| Formula | Space group | System | Theory | Remark | Result |
|---|---|---|---|---|---|
| an As dangling bond (backed by one Al, one Ga and one In) with added S near the interface of Al2O3 on As-terminated In0.5Ga0.5As(001) | - | 0.8 Å into the In0.5Ga0.5As from interface 2, the lower As-terminated (001) face of In0.5Ga0.5As against Al2O3 | r²SCAN | one site in one model; one charge is only metastable; a lower structure may be missing; the passivant also bonds to other atoms; the same calculation in HSE06 missed its lab check | +1/0 CTL relative to the In0.5Ga0.5As VBM -0.27 eV |
| the reaction cyclo[C(CH3)(NCH3)N(CH3)SiH2]* → SiH2N(C(CH3)(NCH3))(CH3)* on Ni/Si-terminated NiSi(010) (axes b < a < c) | - | - | harmonic transition-state theory on rev-vdW-DF2 | this method missed its lab check on barriers; the barrier may be far too high, as the path may not begin at the reactant's lowest pose; the path may not begin at the reactant's pose | log₁₀ of the backward rate constant kb (s⁻¹) at 300 °C 2.1 |
| Q³ α-cristobalite SiO2(101) surface (4.9 SiOH nm⁻²) | - | band of the bend of OH bonded to Si (mixed with the Si-O stretch of OH bonded to Si; motion of the slab's own bonds; the higher in wavenumber of 2 such; one mode per cell) at the reacting site after the step O-HfCl3* + H2O2 → O-HfCl2(OOH)* + HCl (earlier: HfCl4 binds at O-H and loses Cl as HCl), cell area 1.6 nm² | HSE06-D3(BJ) | such values missed their lab check in r2SCAN+rVV10; the product may have lower forms | wave number (harmonic) 982 1/cm |
| amorphous In-Ga-Zn oxide (In:Ga:Zn = 2:1:3) | - | 90 O atoms, defect-free, quenched sample 3 | r²SCAN | such values missed their lab check; a learned potential made the glass | all-site mean magnitude of C_Q (e²qQ/h) for ¹⁷O 3.13 MHz; average absolute nuclear quadrupole coupling constant (C_Q) of ¹⁷O for the 32 sites with 3-fold metal coordination 4.44 MHz; average absolute nuclear quadrupole coupling constant (C_Q) of ¹⁷O for the 57 sites with 4-fold metal coordination 2.42 MHz |
| a single B adatom on Pt(100) | - | - | transition-state theory on r2SCAN+rVV10 | this method missed its lab check on barriers; the saddle lies beneath the surface; the prefactor is assumed, and may be tenfold off | site-to-site jump frequency per path along the easiest direction at 25 °C 7.8e-12 s⁻¹; site-to-site jump frequency per path along the easiest direction at 100 °C 6.2e-07 s⁻¹; site-to-site jump frequency per path along the easiest direction at 250 °C 0.26 s⁻¹; site-to-site jump frequency per path along the easiest direction at 400 °C 360 s⁻¹ |
| a shorted capacitor of wurtzite Al0.67Sc0.33N (0001) between Mo(110) electrodes | - | 8 cation planes thick, ordered alloy with zigzag chains of the rarer cation, bcc Mo strained to fit the film, single domain, with Ga in place of all the outermost cations at its top interface, polarized toward the top interface, planes counted from the interface that the polarization points away from | r2SCAN+rVV10 | not checked against measurements | LDOS at EF (cation plane 1) 0.040 per eV per cation; LDOS at EF (cation plane 2) 0.0042 per eV per cation; LDOS at EF (cation plane 3) 0.00054 per eV per cation; LDOS at EF (cation plane 4) 9.2e-05 per eV per cation; LDOS at EF (cation plane 5) 0.00023 per eV per cation; LDOS at EF (cation plane 6) 0.0015 per eV per cation |
| interstitial Sc atom in amorphous hydrogenated silicon nitride, a-SiN:H, containing 20 at.% H | - | cell average, taking the minimum-energy configuration from each cell | PBEsol on r2SCAN geometries | not checked against measurements; the glass is a bond-switching model; the guest binds to a flaw of the glass in some cells | (3+/+) charge transition level above the VBM 0.64 eV; (+/0) charge transition level above the VBM 2.83 eV |
| amorphous phase of In-Ga-Zn-O with 1:1:4 cation stoichiometry | - | Zn atom (bonded to 4 O at 1.95 to 1.99 Å), pristine, quenched model 5 | r²SCAN | such values missed their lab check; a learned potential made the glass | ⁶⁷Zn NQCC (C_Q) 17.0 MHz; ηQ 0.46 |
| single Si atom on a pristine freestanding 1H-WS2 monolayer | - | permeation TS | r2SCAN+rVV10 | bonds of the sheet break open | wavenumber of the guest's highest vibration in the harmonic approximation (sheet immobilised) 579 1/cm; harmonic frequency of the adsorbate's 2nd highest mode (frozen substrate) 431 1/cm; 3rd largest harmonic wavenumber from the guest-only partial Hessian (sheet fixed) 234 1/cm |
| bare Cu2O(111) surface | - | F atom (bonded to Cu of the surface) of reacted HF (split into F (on Cu) and H (on O)), at a coverage of 0.81/nm² | PBEsol ΔSCF on r2SCAN+rVV10 geometries | not checked against measurements; another termination may be more stable; the surface is metastable, as it has a lower form; includes a rearrangement of the slab; other products may be lower | F 1s BE shift (reference: F attached to H in HF vapor) -6.18 eV |
| gas-phase reaction GaF2I + HI → GaFI2 + HF | - | - | ωB97X-D3(BJ) | - | length of the reacting Ga–F bond in the first reactant 1.74 Å; Mayer bond order (MBO) of the reactive Ga–F bond in the first reactant 1.03; Hirshfeld partial charge on the Ga atom of the first reactant 0.63 e; second reactant's reacting H–I bond length 1.61 Å; Mayer bond order of the reacting H-I bond in the second reactant 0.99 |
| capacitor at V = 0 (film: wurtzite Al0.86B0.14N (0001), both electrodes: TaN (111) with Ta termination) | - | t = 8 cation layers, cation-ordered alloy (minority species in zigzag chains), TaN (B1) strained to lattice-match the film, monodomain state | RPBE on r2SCAN+rVV10 geometries | not checked against measurements; an interface reacted | normal component of the electric field within the film (negative if directed against the polarisation) 0.6 MV/cm |
| amorphous gallium-zinc oxide (5:1 Ga:Zn) | - | O atom (bonded to 3 Ga at 1.84 to 2.02 Å), pristine, quenched model 4 | HSE06 on r2SCAN geometries | such values missed their lab check; a learned potential made the glass | ¹⁷O NMR quadrupolar coupling parameter C_Q -4.96 MHz |
| Co at the Ir(111)/TaN(0001) coincidence interface with N-terminated WC-type TaN | - | Γ = 1/1.02 atoms/nm², 16:13 interface supercell, twisted by 13.9°, TaN lattice strained 2.7% and 2.7% | r²SCAN | this method missed its lab check; an idealized interface, with no sites tried inside the TaN; the fracture surfaces are metastable | Rice-Wang ΔW_sep per solute, solute retained on the cleaved TaN surface (< 0 embrittling) 0.50 eV; change in Griffith work of interfacial separation due to the solute, per unit area, solute on the TaN free surface after cleavage 0.08 J/m^2 |
| niobium mononitride | P-6m2, No. 187 | Pt interstitial migration | r²SCAN | - | Bader atomic charge of platinum in the transition-state configuration -0.46 e; Pt magnetic moment at the saddle point 0 μB; saddle-point relaxation volume 30.3 Å^3; nearest platinum-nitrogen distance at the transition state 1.92 Å; nearest platinum-niobium distance at the transition state 2.31 Å |
| bilayer In2Te3 in the α-In2Se3 structure, fourfold sides pointing away from the interface, on the sliding path from AbBcA BaCcB to AbBcA CbAaC stacking | - | registry given bottom first, anions in caps | DFT-LDA | not checked against measurements; a layer's own planes slip at some shifts, so it may keep its form only by symmetry; a change to the β form may be easier than sliding | E_barrier for interlayer sliding 37.76 meV per unit cell; sliding energy barrier per unit area 2.398 meV/Å² |
| grain-boundary diffusion of Ga along the (10-12)[1-210] symmetric tilt boundary of hcp Ru | - | - | RPBE | the same calculation in r2SCAN missed its lab check | Arrhenius activation energy for diffusion along [1-210], including any point-defect formation term 3.25 eV; Arrhenius activation energy for diffusion along [10-1-1], including any point-defect formation term 3.64 eV |
| amorphous indium-gallium oxide (1:1 In:Ga) | - | O atom (bonded to 1 In and 2 Ga; to 2 In and 2 Ga without the defect; 2.54 Å from the defect) at an O vacancy holding two H (charge 0; as two H on metals; the missing O was bonded to 3 In and 1 Ga; nearest metals In at 1.9 Å, In at 2.1 Å, Ga at 2.4 Å, In at 2.5 Å and In at 3.9 Å) | LAK on r2SCAN geometries | such values missed their lab check; a learned potential made the glass | ¹⁷O NMR quadrupolar coupling parameter C_Q -3.90 MHz |
| amorphous indium-gallium oxide (1:5 In:Ga) | - | O atom (bonded to 1 In and 2 Ga; 2.64 Å from the defect) at an O vacancy holding one H (charge -1; as H on metal; the missing O was bonded to 1 In and 2 Ga; nearest metals Ga at 1.6 Å, In at 1.7 Å, Ga at 2.2 Å, Ga at 3.3 Å and In at 3.4 Å) | r²SCAN | not checked against measurements; a learned potential made the glass; metals trap two of the electrons, and in HSE06 such forms are almost never as stable as charge +1; includes a lasting rearrangement of the glass; without the cell's charged background, about 0.2 eV higher per unit of positive charge; with the core hole its sign may differ | initial-state O 1s core-level binding energy shift relative to the O average in the defect-free film 0.56 eV; O 1s BE shift (initial state only, same atom, defective minus pristine) 0.02 eV |
| dititanium nitride | P42/mnm, No. 136 | vacancy-mediated migration of K, substituting for Ti, as a complex with a vacant Ti site | PBEsol on r2SCAN geometries | not checked against measurements; activation energies built on it missed their lab check | migration energy along [001] 3.16 eV; upper bound on the migration barrier for three-dimensional diffusion 3.59 eV; peak energy of the highest impurity–vacancy exchange step, measured from the most strongly bound impurity–vacancy pair 3.16 eV |
| amorphous TiSi2O6 network | - | one CO molecule, at one cell's bottleneck, in a ring of 3 Ti, 4 Si and 7 O atoms, centred 2.13 Å from the nearest atom of the undisturbed glass, closest contact C to O 2.46 Å | rev-vdW-DF2 on r2SCAN+rVV10 geometries | not checked against measurements; a learned potential made the glass | bottleneck energy of the easiest permeation path through the glass, relative to the permeant in vacuum 1.27 eV |
| copper | Fm-3m, No. 225 | vacancy-mediated migration of Os, substituting for Cu, as a complex with a vacant Cu site | r²SCAN | this method missed its lab check on differences between solutes | activation energy of diffusion with equilibrium vacancies 2.69 eV; Ea for diffusion at constant cv 1.53 eV |
| Si–O bond cleavage in the low-k organosilicate cluster model Si(CH3)2(OH)–OSi(OH)3 by F⁻ with NH4⁺ in aqueous solution | - | 3 additional explicit water molecules, 1 M preassociated etchant, associative pathway | r2SCAN-D4/SMD//B3LYP-D4 | this method missed its lab check | free energy of the pre-reaction complex with respect to the isolated reactants at 25 °C -4.7 kJ/mol; G_rel of the 1st TS (forming Si–F bond, 25 °C, zero at separated reactants) 65.0 kJ/mol; Gibbs energy of the addition intermediate at 25 °C measured from the isolated reactants 48.3 kJ/mol; ΔG‡ of the second TS (Si–O scission with H transfer, 25 °C) measured from the separated reactants 61.5 kJ/mol; Gibbs free energy of the product complex relative to the separated reactants at 25 °C 19.0 kJ/mol |
| third intermediate in the aqueous cleavage of the Si-H bond of SiH2(NH2)-H (a cluster model of hydrogen-rich nitride or polysilazane) by OH⁻ | - | 3 further explicit waters, etchant at 1 mol/L, associative path; at this point: adduct | B3LYP-D4/C-PCM | - | internuclear distance of the scissile Si–H bond to the leaving group 1.552 Å |
| the gas-phase abstraction Ir(Me-amd)(CO)2 + NH2 → Ir(CH3NC(CH2)NCH3)(CO)2 + NH3 | - | Me-amd: N,N'-dimethylacetamidinate | transition-state theory with Eckart tunneling on ωB97M-V//ωB97X-D3(BJ) | not checked against measurements | log10 of the per-collision reaction probability at 100 °C in the high-pressure limit -7.7; log10 of the per-collision reaction probability at 200 °C in the high-pressure limit -7.1; log10 of the per-collision reaction probability at 300 °C in the high-pressure limit -6.7; log10 of the per-collision reaction probability at 400 °C in the high-pressure limit -6.3 |
| HfO2 | Pca21 | C on O's site next to Ti on Hf's site, charge -1, spin 1/2, on the O site with 3 Hf at a mean 2.10 Å, about C1 symmetry, nucleus: Ti with 1 C at 1.89 Å and 6 O at 2.07 to 2.38 Å, part of the defect, 1.89 Å from the atom with the most spin | PBEsol on HSE06 geometries | not checked against measurements; this charge is never the stable one; the electron may be partly the host's own | quadrupole coupling constant eQV_zz/h for titanium-47 -54.7 MHz |
| 2H-aluminum nitride | - | S incorporated on the N sublattice, net magnetization 0 μB (q = +1), 1 μB (q = 0) | HSE06 + one-dimensional multiphonon theory | from an extrapolated curve; other routes probably dominate; such values missed their lab check badly, and real capture can be far faster | σn (direct multiphonon, 300 K, q = +1) 3.3e-15 cm²; σn (direct multiphonon, 150 K, q = +1) 9.6e-16 cm²; σn (direct multiphonon, 450 K, q = +1) 8.5e-15 cm²; nonradiative electron capture coefficient at room temperature, direct multiphonon emission, for a center initially in charge state +1 7.1e-08 cm³/s; Ea of the electron capture cross section around 300 K, defect initially in charge state +1 0.06 eV |
| Zn adatom on free-standing 1L 1H-WSe2 with a V_W + 3V_Se defect complex of adjacent sites, cut from the upper face | - | adsorbed state for incidence from below | r2SCAN+rVV10 | this method missed its lab check | height relative to the layer mid-plane (negative below) -1.16 Å |
| Si-terminated HfSi(210) (lattice constants b < c < a) with adsorbed HfF4 | - | - | rev-vdW-DF2 | this method missed its lab check on binding energies | ΔG of adsorption at 200 °C and a pressure of 10 Pa, harmonic adsorbate model -0.91 eV; ΔG of adsorption at 300 °C and a pressure of 10 Pa, harmonic adsorbate model -0.64 eV; ΔG of adsorption at 400 °C and a pressure of 10 Pa, harmonic adsorbate model -0.38 eV |
| amorphous In-Ga-Zn oxide (In:Ga:Zn = 3:2:1) | - | O atom (bonded to 3 In and 1 Ga; 3.56 Å from the defect) at interstitial H (charge +1; as a hydroxyl; nearest metals Ga at 2.5 Å, In at 2.6 Å, In at 2.7 Å, In at 2.8 Å and In at 2.8 Å) | r²SCAN | not checked against measurements; a learned potential made the glass; without the cell's charged background, about 0.2 eV higher per unit of positive charge; with the core hole its sign may differ | initial-state O 1s core-level binding energy shift relative to the O average in the defect-free film 0.13 eV; O 1s BE shift (initial state only, same atom, defective minus pristine) 0.21 eV |
| ordered Ga0.875Al0.125As | F-43m, No. 216 | Pt incorporated on the Al sublattice, alloy with ordered site occupancies | r2SCAN with HSE06 band edges | a charge may not be stable; a further charge may be stable | lowest stable charge state q -2 e |
| AlH3(N(CH3)3) adsorbed on Al/Sc-terminated Al3Sc(111) precovered with 2.5 (MeCp) per nm² | - | surface cell area 2.03 nm² | r2SCAN+rVV10//rev-vdW-DF2 | the same calculation in rev-vdW-DF2 missed its lab check on clean surfaces; the surface itself rearranges; the layer rearranges into a higher form than its reference, and a lower one may exist; it may split as it lands; may include a further rebuilding of the surface | adsorption energy (negative values indicate binding) -0.93 eV |